Computed values

When an In atom (bonded to 5 O at 2.07 to 2.17 Å) (the lower in coupling of 2 such) in non-crystalline In–Ga–Zn oxide with [In]:[Ga]:[Zn] = 2:3:1 (defect-free, melt-quenched sample 5) is calculated with r2SCAN with semicore states (remark: such values missed their lab check, which had only other elements; a learned potential made the glass; the sign means little, as η is near 1), the ¹¹⁵In NQCC (C_Q) is 172 MHz.
We ran LAK on r2SCAN geometries on an In atom (with a share of the trapped electrons; neighbours O at 2.05, 2.10 and 2.13 Å; nearest metal In at 2.75 Å; 1.56 Å from the defect) at an O vacancy with one H 2.5 Å away (charge -1; as H on metal; the missing O was bonded to 3 In; the metals nearest to the vacant site are In at 1.6 Å, In at 1.9 Å, In at 2.2 Å, Ga at 3.2 Å and In at 3.5 Å) in amorphous In-Ga oxide (In:Ga = 1:1) (remark: such values missed their lab check, which had only other elements; a learned potential made the glass; metals trap two of the electrons, and in HSE06 such forms are almost never as stable as charge +1) and found that its ¹¹⁵In NQCC (C_Q) is -271 MHz and its ηQ is 0.55.
When an In atom (bonded to 5 O at 2.12 to 2.22 Å) (the higher in coupling of 2 such) in amorphous oxide of In and Ga in the atomic ratio 3:1 (defect-free, melt-quenched sample 8) is calculated with LAK on r2SCAN geometries (remark: such values missed their lab check, which had only other elements; a learned potential made the glass), the ¹¹⁵In NQCC (C_Q) is -127 MHz.
We ran r2SCAN with semicore states on an In atom (bonded to 5 O at 2.10 to 2.29 Å) in non-crystalline In–Ga–Zn oxide with [In]:[Ga]:[Zn] = 10:1:1 (defect-free, melt-quenched sample 7) (remark: such values missed their lab check, which had only other elements; a learned potential made the glass) and found that its ¹¹⁵In NQCC (C_Q) is 185 MHz.
When an In atom (bonded to 6 O at 2.13 to 2.28 Å) in non-crystalline In–Ga–Zn oxide with [In]:[Ga]:[Zn] = 3:2:1 (defect-free, melt-quenched sample 3) is calculated with r2SCAN with semicore states (remark: such values missed their lab check, which had only other elements; a learned potential made the glass), the ¹¹⁵In NQCC (C_Q) is -116 MHz.
We ran HSE06 on r2SCAN geometries on an In atom (with a share of the trapped electrons; neighbours O at 2.09, 2.14 and 2.15 Å; nearest metal In at 2.89 Å; 2.1 Å from the defect) at an O vacancy holding one H (charge -1; as H on metal; the missing O was bonded to 4 In; nearest metals In at 2.1 Å, In at 2.1 Å, In at 2.5 Å, In at 2.6 Å and In at 2.8 Å) in amorphous In-Ga-Zn oxide (In:Ga:Zn = 3:1:1) (remark: such values missed their lab check, which had only other elements; a learned potential made the glass; it may ionize in a larger cell; metals trap two of the electrons, and in HSE06 such forms are almost never as stable as charge +1; the sign means little, as η is near 1) and found that its ¹¹⁵In NQCC (C_Q) is -334 MHz and its ηQ is 0.94.
When an In atom (bonded to 5 O; 3.96 Å from the defect) at interstitial H (charge +1; as a hydroxyl; nearest metals Zn at 2.4 Å, Zn at 2.4 Å, In at 2.6 Å, Ga at 2.7 Å and In at 2.9 Å) in non-crystalline In–Ga–Zn oxide with [In]:[Ga]:[Zn] = 5:1:6 is calculated with LAK on r2SCAN geometries (remark: such values missed their lab check, which had only other elements; a learned potential made the glass), the ¹¹⁵In NQCC (C_Q) is 135 MHz.
We ran LAK on r2SCAN geometries on an In atom (with a share of the trapped electrons; neighbours O at 2.08, 2.30, 2.33, 2.39 and 2.41 Å; nearest metal In at 2.92 Å; 2.48 Å from the defect) at interstitial H (charge -1; as a hydroxyl; nearest metals In at 2.5 Å, In at 2.5 Å, In at 2.5 Å, Ga at 2.9 Å and Ga at 3.1 Å) in amorphous oxide of In and Ga in the atomic ratio 1:2 (remark: such values missed their lab check, which had only other elements; a learned potential made the glass; metals trap two of the electrons, and in HSE06 such forms are almost never as stable as charge +1; includes a lasting rearrangement of the glass) and found that its ¹¹⁵In NQCC (C_Q) is -445 MHz and its ηQ is 0.29.
When an In atom (bonded to 6 O; 3.07 Å from the defect) at interstitial H (charge -1; as H on metal; nearest metals In at 1.9 Å, In at 2.0 Å, Zn at 2.9 Å, In at 3.1 Å and In at 3.1 Å) in amorphous oxide of In and Zn in the atomic ratio 2:1 is calculated with r²SCAN (remark: such values missed their lab check, which had only other elements; a learned potential made the glass; usually not the lowest form at this charge), the ¹¹⁵In NQCC (C_Q) is -192 MHz and the ηQ is 0.18.
When an In atom (bonded to 6 O; 3.44 Å from the defect) at an O vacancy with one H 2.3 Å away (charge -1; as H on metal; the missing O was bonded to 1 In and 3 Zn; the metals nearest to the vacant site are In at 1.5 Å, Zn at 1.7 Å, Zn at 1.9 Å, Zn at 2.4 Å and Zn at 3.4 Å) in amorphous In-Zn oxide (In:Zn = 1:1) is calculated with LAK on r2SCAN geometries (remark: such values missed their lab check, which had only other elements; a learned potential made the glass; it may ionize in a larger cell; metals trap two of the electrons, and in HSE06 such forms are almost never as stable as charge +1), the ¹¹⁵In NQCC (C_Q) is 253 MHz.
We ran r2SCAN with semicore states on an In atom (bonded to 6 O at 2.13 to 2.46 Å) in non-crystalline In–Ga–Zn oxide with [In]:[Ga]:[Zn] = 4:1:1 (defect-free, melt-quenched sample 6) (remark: such values missed their lab check, which had only other elements; a learned potential made the glass) and found that its ¹¹⁵In NQCC (C_Q) is 223 MHz.
When an In atom (bonded to 6 O; to 5 O without the defect; 3.92 Å from the defect) at interstitial H (charge -1; as H on metal; nearest metals Zn at 1.5 Å, Zn at 1.8 Å, Zn at 1.9 Å, Zn at 2.9 Å and Zn at 3.4 Å) in non-crystalline In–Ga–Zn oxide with [In]:[Ga]:[Zn] = 2:1:3 is calculated with r²SCAN (remark: such values missed their lab check, which had only other elements; a learned potential made the glass; usually not the lowest form at this charge; includes a lasting rearrangement of the glass), the ¹¹⁵In NQCC (C_Q) is 306 MHz and the ηQ is 0.88.
We ran LAK on r2SCAN geometries on an In atom (bonded to 5 O; to 6 O without the defect; 2.28 Å from the defect) at an O vacancy (charge 0; the missing O was bonded to 4 In; nearest metals In at 1.9 Å, In at 1.9 Å, In at 2.3 Å, In at 2.4 Å and In at 3.8 Å) in amorphous oxide of In and Zn in the atomic ratio 5:1 (remark: such values missed their lab check, which had only other elements; a learned potential made the glass; it may ionize in a larger cell) and found that its ¹¹⁵In NQCC (C_Q) is 268 MHz.
We ran r²SCAN on an In atom (bonded to 5 O; 3.33 Å from the defect) at an O vacancy holding one H (charge +1; as H on metal; the missing O was bonded to 2 In and 1 Ga; nearest metals Ga at 1.9 Å, In at 2.1 Å, In at 2.7 Å, In at 3.3 Å and In at 3.5 Å) in amorphous In-Ga oxide (In:Ga = 2:1) (remark: such values missed their lab check, which had only other elements; a learned potential made the glass) and found that its ¹¹⁵In NQCC (C_Q) is 143 MHz and its ηQ is 0.85.
We ran LAK on r2SCAN geometries on an In atom (bonded to 5 O; 3.96 Å from the defect) at an O vacancy (charge 0; the missing O was bonded to 2 In and 2 Ga; nearest metals In at 1.9 Å, Ga at 2.1 Å, Ga at 2.2 Å, In at 2.4 Å and Zn at 2.9 Å) in non-crystalline In–Ga–Zn oxide with [In]:[Ga]:[Zn] = 2:1:2 (remark: such values missed their lab check, which had only other elements; a learned potential made the glass; it may ionize in a larger cell) and found that its ¹¹⁵In NQCC (C_Q) is 177 MHz.
When an In atom (bonded to 6 O; 3.67 Å from the defect) at an O vacancy (charge 0; the missing O was bonded to 1 In and 2 Ga; nearest metals In at 1.6 Å, Ga at 1.7 Å, Ga at 2.2 Å, Zn at 3.4 Å and Zn at 3.5 Å) in non-crystalline In–Ga–Zn oxide with [In]:[Ga]:[Zn] = 2:1:1 is calculated with r²SCAN (remark: such values missed their lab check, which had only other elements; a learned potential made the glass), the ¹¹⁵In NQCC (C_Q) is 115 MHz and the ηQ is 0.88.
We ran LAK on r2SCAN geometries on an In atom (bonded to 6 O; 3.12 Å from the defect) at an O vacancy with one H 4.2 Å away (charge -1; as H on metal; the missing O was bonded to 2 In and 2 Zn; the metals nearest to the vacant site are In at 1.6 Å, Zn at 2.0 Å, Zn at 2.5 Å, In at 3.1 Å and Zn at 3.3 Å) in amorphous oxide of In and Zn in the atomic ratio 1:2 (remark: such values missed their lab check, which had only other elements; a learned potential made the glass; it may ionize in a larger cell; metals trap two of the electrons, and in HSE06 such forms are almost never as stable as charge +1) and found that its ¹¹⁵In NQCC (C_Q) is 166 MHz.
When an In atom (neighbours O at 2.05, 2.08, 2.09, 2.14 and 2.29 Å; nearest metal Ga at 3.03 Å; 2.59 Å from the defect) at an O vacancy (charge +2; the missing O was bonded to 1 In, 1 Ga and 1 Zn; nearest metals Zn at 1.8 Å, Ga at 2.0 Å, In at 2.6 Å, In at 3.3 Å and In at 3.4 Å) in non-crystalline In–Ga–Zn oxide with [In]:[Ga]:[Zn] = 3:1:2 is calculated with HSE06 on r2SCAN geometries (remark: such values missed their lab check, which had only other elements; a learned potential made the glass; the structure isn't a minimum in HSE06), the ¹¹⁵In NQCC (C_Q) is 272 MHz and the ηQ is 0.37.
When an In atom (bonded to 6 O; 2.68 Å from the defect) at interstitial H (charge -1; as a hydroxyl; nearest metals In at 2.5 Å, In at 2.7 Å, In at 2.8 Å, In at 2.9 Å and In at 2.9 Å) in am-In2O3 is calculated with r²SCAN (remark: such values missed their lab check, which had only other elements; a learned potential made the glass; it may ionize in a larger cell; metals trap two of the electrons, and in HSE06 such forms are almost never as stable as charge +1; includes a lasting rearrangement of the glass), the ¹¹⁵In NQCC (C_Q) is 348 MHz and the ηQ is 0.32.
We ran r²SCAN on an In atom (bonded to 5 O; 3.15 Å from the defect) at an O vacancy holding two H (charge +2; as one H on metal and a hydroxyl; the missing O was bonded to 4 Zn; nearest metals Zn at 1.9 Å, Zn at 1.9 Å, Zn at 2.1 Å, Zn at 3.2 Å and Zn at 3.4 Å) in amorphous oxide of In and Zn in the atomic ratio 1:3 (remark: such values missed their lab check, which had only other elements; a learned potential made the glass) and found that its ¹¹⁵In NQCC (C_Q) is -227 MHz and its ηQ is 0.46.